MgNiPd2 in P4/mmm was studied in HSE06 hybrid DFT, where its formation energy equals -0.4 eV/atom. Mg2ScAg in P4mm was studied in r²SCAN+SOC, where its formation energy equals -0.1 eV/atom. CuP2Si in I-42d was studied in PET-MAD-S 1.6 (machine-learned potential), where its formation energy equals -0.2 eV/atom. Within optB88-vdW, MoS4Zr in Pm is found to have a formation energy of -1.2 eV/atom. Within PET-OMat-S (machine-learned potential), AlB4Mo in P6/mmm is found to have a formation energy of -0.2 eV/atom. In3N2PY6 in C2/m was studied in PET-OMat-S (machine-learned potential), where its formation energy equals -1.0 eV/atom. Cl2Fr2I3Na3 in Cm was studied in DFT (PBEsol), where its formation energy equals -1.6 eV/atom. Within TM, Ge4Mg2SSe3Te2 in Cm (remark: doubtful: it includes the strain energy of another functional's geometry) is found to have a formation energy of -0.5 eV/atom. KRhTe2 in P-3m1 was studied in LAK (remark: doubtful: it includes the strain energy of another functional's geometry), where its formation energy equals -0.7 eV/atom. N2TiW2Zr in Amm2 was studied in optPBE-vdW, where its formation energy equals -0.7 eV/atom. Ti2PdZn in I4/mmm was studied in WC (remark: doubtful: it includes the strain energy of another functional's geometry), where its formation energy equals -0.4 eV/atom. Within HSE06 hybrid DFT, AlB4Mg in P6/mmm (remark: doubtful: it includes the strain energy of another functional's geometry) is found to have a formation energy of -0.2 eV/atom.